DFT results

Q: What does HSE06 on r2SCAN geometries give for an O atom (bonded to 1 In and 3 Zn; 3.62 Å from the defect) at an O vacancy holding one H (charge -1; as H on metal; the missing O was bonded to 4 Zn; nearest metals Zn at 1.8 Å, Zn at 1.8 Å, Zn at 2.0 Å, Zn at 2.1 Å and Zn at 2.9 Å) in a-InZnO (In:Zn = 1:2) (remark: such values missed their lab check; a learned potential made the glass; it may ionize in a larger cell; metals trap two of the electrons, and in HSE06 such forms are almost never as stable as charge +1)?
A: The ¹⁷O quadrupolar coupling constant C_Q is 3.00 MHz.

Q: What does r2SCAN give for an O atom (bonded to 2 In and 2 Zn; 2.65 Å from the defect) at an O vacancy holding one H (charge +1; as H on metal; the missing O was bonded to 1 In and 3 Zn; nearest metals Zn at 1.7 Å, Zn at 2.2 Å, In at 2.2 Å, Zn at 2.5 Å and Zn at 3.2 Å) in a-InZnO (In:Zn = 1:3) (remark: such values missed their lab check; a learned potential made the glass)?
A: The ¹⁷O quadrupolar coupling constant C_Q is 1.53 MHz and the quadrupolar asymmetry parameter ηQ is 0.32.

Task: estimate the LAK on r2SCAN geometries result for an O atom (bonded to 2 Ga and 1 Zn; 3.63 Å from the defect) at interstitial H (charge +1; as a hydroxyl; nearest metals Ga at 2.3 Å, Zn at 2.4 Å, Zn at 2.8 Å, Ga at 3.0 Å and Ga at 3.3 Å) in a-GaZnO (Ga:Zn = 5:1) (remark: such values missed their lab check; a learned potential made the glass).
Answer: ¹⁷O quadrupolar coupling constant C_Q 4.88 MHz

Task: estimate the HSE06 on r2SCAN geometries result for an O atom (bonded to 1 In, 1 Ga and 1 Zn at 1.83 to 2.09 Å) in amorphous In-Ga-Zn oxide (In:Ga:Zn = 1:4:1) (defect-free, quenched sample 5) (remark: such values missed their lab check; a learned potential made the glass).
Answer: ¹⁷O quadrupolar coupling constant C_Q 5.39 MHz

Q: What does r2SCAN give for an O atom (bonded to 1 Ga and 2 Zn; to 1 Ga and 3 Zn without the defect; 3.24 Å from the defect) at interstitial H (charge -1; as a hydroxyl; nearest metals Ga at 2.5 Å, Zn at 2.6 Å, Zn at 2.7 Å, Zn at 2.8 Å and Ga at 2.8 Å) in amorphous Ga-Zn oxide (Ga:Zn = 1:2) (remark: such values missed their lab check; a learned potential made the glass; metals trap two of the electrons, and in HSE06 such forms are almost never as stable as charge +1; the sign means little, as η is near 1)?
A: The ¹⁷O quadrupolar coupling constant C_Q is -4.94 MHz and the quadrupolar asymmetry parameter ηQ is 0.98.

Q: What does r2SCAN give for an O atom (bonded to 3 In; 3.55 Å from the defect) at an O vacancy (charge 0; the missing O was bonded to 4 In; nearest metals In at 1.7 Å, In at 2.2 Å, In at 2.4 Å, In at 2.8 Å and In at 3.3 Å) in a-InGaO (In:Ga = 3:1) (remark: such values missed their lab check; a learned potential made the glass; it may ionize in a larger cell)?
A: The ¹⁷O quadrupolar coupling constant C_Q is 6.58 MHz and the quadrupolar asymmetry parameter ηQ is 0.37.

Q: What does HSE06 on r2SCAN geometries give for an O atom (bonded to 1 In, 1 Ga and 2 Zn; 2.83 Å from the defect) at an O vacancy (charge 0; the missing O was bonded to 2 Ga and 1 Zn; nearest metals Ga at 1.5 Å, Ga at 1.5 Å, Zn at 2.0 Å, Ga at 2.9 Å and Zn at 3.5 Å) in amorphous In-Ga-Zn oxide (In:Ga:Zn = 1:3:2) (remark: such values missed their lab check; a learned potential made the glass)?
A: The ¹⁷O quadrupolar coupling constant C_Q is 4.17 MHz.

Q: What does r2SCAN give for an O atom (bonded to 1 In, 1 Ga and 1 Zn at 1.85 to 2.17 Å) in amorphous In-Ga-Zn oxide (In:Ga:Zn = 3:2:1) (defect-free, quenched sample 4) (remark: such values missed their lab check; a learned potential made the glass)?
A: The ¹⁷O quadrupolar coupling constant C_Q is 5.57 MHz and the quadrupolar asymmetry parameter ηQ is 0.44.